Simulation summary

[r2SCAN] Bi2In3O8 in C2/m, No. 12: elastic constant C46 = -8.4 GPa
[r2SCAN] Y3Au4Ga2 in C2/m, No. 12: elastic constant C46 = -8.4 GPa
[r²SCAN+rVV10] Tl5BiS4 in C2/m, No. 12: elastic constant C44 = 23.2 GPa, elastic constant C55 = 7.2 GPa, elastic constant C66 = 15.4 GPa, elastic constant C15 = -2.0 GPa, elastic constant C25 = -5.3 GPa, elastic constant C35 = -5.7 GPa
[r2SCAN] Hf2MnSi2 in C2/m, No. 12: elastic constant C11 = 242 GPa, elastic constant C12 = 86.3 GPa, elastic constant C13 = 82.2 GPa, elastic constant C22 = 197 GPa, elastic constant C23 = 103 GPa, elastic constant C33 = 297 GPa
[r2SCAN] HfRhPdCu in Pmmm, No. 47: elastic constant C44 = 113 GPa, elastic constant C55 = 96.8 GPa, elastic constant C66 = 113 GPa
[r2SCAN] Ta2O3(SeO3)2 in P2_1/c, No. 14: elastic constant C44 = 47.3 GPa, elastic constant C55 = 52.8 GPa, elastic constant C66 = 28.8 GPa, elastic constant C15 = -4.2 GPa, elastic constant C25 = -3.7 GPa, elastic constant C35 = -2.8 GPa
[r2SCAN] Fe5Co6Al in Immm, No. 71: elastic constant C44 = 155 GPa, elastic constant C55 = 85.8 GPa, elastic constant C66 = 155 GPa
[r²SCAN+U] Sr2CoRhO5 in Cmc2_1, No. 36: elastic constant C44 = 53.7 GPa, elastic constant C55 = 62.5 GPa, elastic constant C66 = 54.4 GPa